At the r2SCAN+U level, the CuMoF6(011) surface (P-1) (terminated by half a plane of Cu over F, from the bulk band edges) shows an ionization potential of 7.43 eV.